First-principles data

* amorphous InGaZnO4 (cooled at 3 K/ps), mean spectrum of 8 random O atoms, defect-free, quenched sample 2, 1 eV broadening, energy scale calibrated to ZnO's measured peak: r2SCAN with a full core hole (remark: not checked against measurements; a learned potential made the glass) absolute height of the 1st of 2 peaks in the oxygen K-edge absorption spectrum 0.97 Mb, O K-edge XAS peak cross-section (peak 2 of 2) 0.81 Mb
* a-In–Ga–Zn–O with cation ratio In:Ga:Zn = 4:2:3, O atom (neighbours In at 2.04 Å (which has 5 O), In at 2.08 Å (5 O), In at 2.15 Å (6 O)), defect-free, quenched sample 3, rearranged to a lower-energy structure, broadened by 1 eV, energy axis aligned to the experimental ZnO peak: r2SCAN with a full core hole (remark: not checked against measurements; a learned potential made the glass) absolute height of the 1st of 2 peaks in the oxygen K-edge absorption spectrum 0.95 Mb, O K-edge XAS peak cross-section (peak 2 of 2) 0.79 Mb